Simulation summary

tetragonal Sc3AuO (I4/mcm, No. 140) by r2SCAN -> density of states within about 0.4 eV of the Fermi level 0.372 states/eV per atom